Computed values

| compound | space group | functional | remark | bulk modulus [GPa] | lab value |
|---|---|---|---|---|---|
| Fe | Fm-3m | RPBE | doubtful | 267 | Fe (bcc, Im-3m): bulk modulus 168 GPa |